## amorphous In13S66Te21
r2SCAN+rVV10 results
ΔEf: -0.118 eV/atom

## non-crystalline Se0.76As0.16Sb0.08
r2SCAN+D3 results
remark: a learned potential made the glass; the network and its density may be an artifact of the potential
formation energy E_f: -0.013 eV/atom

## non-crystalline S0.8Si0.11Sb0.09
r2SCAN+D3 results
remark: a learned potential made the glass; the network and its density may be an artifact of the potential
formation energy E_f: -0.229 eV/atom